{"formula": "Zr2Si", "sg": "I4/mcm", "xc": "PBEsol", "phonon-limited resistivity at 300 K along the best direction [μΩ cm]": 11.75, "ratio of the highest to the lowest resistivity by direction": 2.48, "phonon-limited resistivity at 77 K by Ziman's formula [μΩ cm]": 2.40, "rise of the phonon-limited resistivity with temperature at 300 K [% per K]": 0.379, "Drude lifetime of the electrons at 300 K [fs]": 19.9, "plasma energy in PBEsol [eV]": 3.55}
{"formula": "A15 triniobium tin(1 1 1) surface", "sg": "Pm3̄n", "xc": "r2SCAN", "work function [eV]": 3.93}
{"formula": "Sc₃O₄Br", "sg": "Cmcm", "xc": "r2SCAN, of the electrons alone, at long wavelengths", "birefringence": 0.033, "refractive index": 2.095}
{"formula": "Ca₂SnO₄ (calcium orthostannate)", "sg": "Pbam", "xc": "Boltzmann equation in the hybrid HSE06", "share of the lattice thermal conductivity that is tunnelling between modes at 300 K by the Boltzmann equation in HSE06 [%]": 3.73, "ratio of the lattice thermal conductivity in HSE06 at 300 K in the best direction to that in the worst": 1.99, "lattice thermal conductivity in HSE06 at 300 K in the worst direction [W/(m K)]": 8.00, "mean width of the phonons, as a share of their frequency, in HSE06 at 300 K [%]": 1.6, "mean lattice thermal conductivity at 300 K by the Boltzmann equation in HSE06 [W/(m K)]": 10.72}
{"formula": "MoNb₃", "sg": "Pm3̄m", "xc": "r2SCAN", "spin polarisation of the current, negative for the minority spin [%]": 0.00, "lowest plasma frequency of any direction [eV]": 7.14, "highest plasma frequency of any direction [eV]": 7.14, "resistivity times mean free path [10⁻¹⁶ Ω m²]": 5.4, "resistivity times mean free path, along the best axis [10⁻¹⁶ Ω m²]": 5.4, "resistivity times mean free path, along the worst axis [10⁻¹⁶ Ω m²]": 5.4}
{"formula": "MgZnTeS", "sg": "P3m1", "xc": "r2SCAN", "volume [Å³/atom]": 25.8}
{"formula": "Fe₃W₃C", "sg": "Fd3̄m", "xc": "r2SCAN", "largest atomic moment [μB]": 2.71, "magnetisation [T]": 1.02, "size of the spin polarisation at Fermi level [%]": 6, "lead of parallel spins over the best other order [meV per magnetic atom]": 84}
{"formula": "Zr4N", "sg": "P-3m1", "case": "(0001) surface", "xc": "r2SCAN", "surface energy [J/m2]": 1.89}
{"formula": "Ce5Nb2O12", "sg": "C2/m", "case": "temperature: 300", "xc": "Boltzmann equation in PET-OMat, on a structure that the potential relaxed and DFT didn't", "remark": "without scattering by electrons or spins", "lattice thermal conductivity along b at 300 K by the Boltzmann equation in a learned potential [W/(m K)]": 4.23, "lattice thermal conductivity along c at 300 K by the Boltzmann equation in a learned potential [W/(m K)]": 3.41}
{"formula": "Cu₃RuLu₂Si₄", "sg": "P4̄m2", "xc": "r2SCAN, Reuss's bound at 300 K", "Reuss bulk modulus at 300 K by r2SCAN [GPa]": 132.8}
{"formula": "Nb₂ZrC₂", "sg": "Immm", "xc": "r2SCAN", "density [g/cm³]": 7.06, "energy above competing phases [meV/atom]": 13, "cohesive energy [eV/atom]": 7.49, "states at Fermi level [per eV per atom]": 0.29}
{"formula": "CsAuF₄ (cesium tetrafluoroaurate)", "sg": "Immm", "xc": "PBE0", "electronic permittivity": 2.28, "lowest optical vibration at Γ [cm⁻¹]": -4, "highest vibration at Γ, with the longitudinal shift [cm⁻¹]": 640}